[r2SCAN+rVV10] clean Au(100) surface after uptake of 5.9 Br atoms/nm², 1.34 nm² slab cell (remark: from a provisional projection): bond-averaged Br-Au ICOHP for added Br atoms with Au coordination number 2 = -1.58 eV, ⟨ICOBI⟩(Br–Au), added Br, CN_Au = 2 = 0.29